Calculations on an antiparallel bilayer of CdI2-type ZnBr2 on ZrSe2 midway between AbC AcB and AbC BaC stacking (sites lettered from the bottom, anions in capitals, strained to a common lattice) with rev-vdW-DF2 (remark: not checked against measurements; sensitive to the choice of valence shells) yield an energy relative to AbC AcB stacking of 18.03 meV per unit cell and an interlayer spacing between the facing atomic planes of 3.263 Å.